Q: What does r2SCAN give for substitutional Tl on the Si site at a perfect 60° dislocation in Si (Fd-3m, #227) (Burgers vector 1/2⟨110⟩, line along ⟨110⟩, glide plane (111), core structure: glide set, with a 5/7 ring and its core atoms paired along the line, one defect per 15.4 Å of line) (remark: not checked against measurements)?
A: The Fermi level above the bulk VBM at which the defect in the bulk changes between charge states 0 and -1 is 0.11 eV.

Q: What does r2SCAN give for Cl_C at the C core of the basal-plane 30° Shockley partial dislocation in SiC (P63mc, #186) (4H polytype, Burgers vector 1/3⟨1-100⟩, line along ⟨11-20⟩, glide plane (0001), core structure: glide set, with its core atoms paired along the line, one defect per 12.3 Å of line) (remark: not checked against measurements)?
A: The +2/+1 charge-state transition energy at the dislocation core, referenced to the bulk valence band edge is 0.60 eV, the Fermi level above the bulk VBM at which the defect in the bulk changes between charge states +3 and +2 is 1.36 eV, the Fermi level above the bulk VBM at which the defect in the bulk changes between charge states +2 and +1 is 1.81 eV, the Fermi level above the bulk VBM at which the defect in the bulk changes between charge states +1 and 0 is 2.05 eV and the Fermi level above the bulk VBM at which the defect in the bulk changes between charge states 0 and -1 is 2.45 eV.